With DFT (PBEsol), we obtain for Ag diffusion along the coincidence interface of Cu(111) with Ta-terminated WC-type TaN(0001) (matched at 4:3 surface cells, rotated by 30°, TaN strained by -0.6% and -0.6%) (remark: the same calculation in r2SCAN missed its lab check; an idealized interface) an energy difference between substitutional Ag and the most stable state of Ag there of 0.00 eV and an E(Ag_Cu + V_Cu pair) − E(most stable Ag state there) of 0.51 eV.